Calculated properties

LiBGeO4 (I-4, no. 82), biaxial ε_∥ = -1.2%, (001) plane / GGA-PBEsol / theoretical band gap 4.65 eV
MnPdPtNi (Pmmm, no. 47), at 8 GPa / LAK / electronic DOS g(E_F) 0.428 states/eV per atom / average band velocity magnitude at E_F 5.160 10⁵ m/s / spin polarisation near the Fermi level -26.64 % / maximum spin magnetic moment on a single atom 3.938 μ_B
CoCu (P63/mmc, no. 194) / PET-OMat-S (machine-learned potential) / average volume per atom 11.3 Å^3/atom
Hf2TiC2N (P3m1, no. 156) / PET-MAD-S 1.6 (machine-learned potential) / bulk elastic modulus 234 GPa